{"formula": "half-Heusler PdSnTi", "sg": "F-43m", "xc": "strained cells' stresses (r2SCAN)", "longitudinal modulus, as AMSET was given it [GPa]": 201}
{"formula": "ZnBe3Te4", "sg": "R3m", "xc": "r2SCAN", "density [g/cm³]": 5.19, "energy above competing phases [meV/atom]": 22, "cohesive energy [eV/atom]": 3.21}
{"formula": "KAlTe2", "sg": "I4/mcm", "xc": "r2SCAN's bands fitted to HSE06's (with spin-orbit coupling)", "band gap of the bands used, in HSE06 with spin-orbit coupling [eV]": 2.26}
{"formula": "Au3Ca2Ga2(0 1 0) surface", "sg": "Cmcm", "xc": "r2SCAN", "work function [eV]": 4.28}
{"formula": "Ac2MnO5", "sg": "Pnma", "case": "temperature: 300", "xc": "Boltzmann equation in the hybrid HSE06", "mean width of the phonons, as a share of their frequency, at 300 K by the Boltzmann equation in HSE06 [%]": 4.02, "share of the lattice thermal conductivity that is tunnelling between modes at 300 K by the Boltzmann equation in HSE06 [%]": 29.66}
{"formula": "lithium metagermanate (Li2GeO3)", "sg": "Cmc21", "xc": "Boltzmann equation in r2SCAN", "share of the lattice thermal conductivity that is tunnelling between modes at 300 K by the Boltzmann equation in r2SCAN [%]": 2.65, "ratio of the best direction's lattice thermal conductivity to the worst's at 300 K by the Boltzmann equation in r2SCAN": 1.74, "lattice thermal conductivity in its worst direction at 300 K by the Boltzmann equation in r2SCAN [W/(m K)]": 9.86, "mean width of the phonons, as a share of their frequency, at 300 K by the Boltzmann equation in r2SCAN [%]": 1.45, "mean lattice thermal conductivity in r2SCAN at 300 K [W/(m K)]": 13.04}
{"formula": "chalcopyrite zinc silicon arsenide", "xc": "r2SCAN", "lattice thermal conductivity in its best direction at 300 K by the Boltzmann equation in r2SCAN [W/(m K)]": 22.56}
{"formula": "B3 calcium selenide", "xc": "r2SCAN+rVV10", "shear modulus [GPa]": 5, "Young's modulus [GPa]": 15}
{"formula": "Cu7Ni", "sg": "Fm-3m", "xc": "r2SCAN", "product of λ and the phonons' mean square energy [meV²]": 43.7, "logarithmic mean energy of the phonons that couple in r2SCAN, with any correction for spin-orbit coupling [meV]": 19.0}
{"formula": "Nb3O6Zr", "sg": "R-3", "xc": "r2SCAN", "bulk modulus [GPa]": 147}
{"formula": "Ba2LiPd", "sg": "R3m", "xc": "r2SCAN+rVV10", "bulk modulus [GPa]": 15}
{"formula": "BaGe2Pt5", "sg": "Pnma", "xc": "r2SCAN", "magnetic moment [μB/atom]": 0.00}
{"formula": "sigma-nickel pyrophosphate", "sg": "P21/c", "xc": "r2SCAN+U", "magnetic moment [μB/atom]": 0.00}
{"formula": "AlCuSTe", "sg": "I212121", "case": "temperature: 300", "xc": "Boltzmann equation in r2SCAN", "mean lattice thermal conductivity in r2SCAN at 300 K [W/(m K)]": 3.97, "lattice thermal conductivity in its worst direction at 300 K by the Boltzmann equation in r2SCAN [W/(m K)]": 3.87, "ratio of the best direction's lattice thermal conductivity to the worst's at 300 K by the Boltzmann equation in r2SCAN": 1.06, "mean width of the phonons, as a share of their frequency, at 300 K by the Boltzmann equation in r2SCAN [%]": 3.82, "share of the lattice thermal conductivity that is tunnelling between modes at 300 K by the Boltzmann equation in r2SCAN [%]": 2.79}
{"formula": "BiRhZr", "sg": "F-43m", "xc": "r2SCAN", "lattice thermal conductivity in its best direction at 300 K by the Boltzmann equation in r2SCAN [W/(m K)]": 12.85, "rise in the lattice thermal conductivity in r2SCAN at 300 K with one isotope of each element [%]": 1.02}
{"formula": "MnP-type palladium monogermanide(1 0 1) surface", "sg": "Pnma", "xc": "PBEsol", "work function [eV]": 4.80}
{"formula": "Ca3Sn", "sg": "Pm-3m", "xc": "G₀W₀@r2SCAN", "lifetime of electrons at 2 eV by G0W0 [fs]": 8.4, "inelastic mean free path of electrons at 2 eV by G0W0 [nm]": 2.3, "inelastic mean free path of electrons at 5 eV by G0W0 [nm]": 0.38, "lifetime of holes at 2 eV by G0W0 [fs]": 3.1, "inelastic mean free path of holes at 2 eV by G0W0 [nm]": 1.3}
{"formula": "CsCl-type AlY(2 1 0) surface", "xc": "r2SCAN", "surface energy [J/m2]": 1.34}
{"formula": "AlNdO6Te", "sg": "P-31c", "xc": "r2SCAN", "volume [Å³/atom]": 12.6}
{"formula": "ScPtBi", "sg": "F-43m", "xc": "HSE06", "computed band gap [eV]": 0.00}
{"formula": "Mo5Nb7", "sg": "P4/mmm", "xc": "r2SCAN", "density [g/cm³]": 9.26, "energy above competing phases [meV/atom]": 2, "cohesive energy [eV/atom]": 6.19, "states at Fermi level [per eV per atom]": 0.64}
{"formula": "C2NiY", "sg": "Amm2", "xc": "PBEsol", "lowest optical vibration at Γ [cm⁻¹]": 200, "highest vibration at Γ, without the longitudinal shift [cm⁻¹]": 1357, "frequency of Y in step with its own copies [cm⁻¹]": 151}
{"formula": "C2N3Sc8", "sg": "C2/m", "xc": "phonons alone in r2SCAN, at 300 K", "mean free path of electrons at 300 K in r2SCAN, with any correction for spin-orbit coupling [nm]": 10.2, "phonon-limited resistivity at 300 K in r2SCAN, with any correction for spin-orbit coupling [μΩ cm]": 31.41}
{"formula": "TaSe4", "sg": "P4/mcc", "xc": "r2SCAN+rVV10", "density [g/cm³]": 7.37, "energy above competing phases [meV/atom]": 41, "cohesive energy [eV/atom]": 4.40, "states at Fermi level [per eV per atom]": 0.23}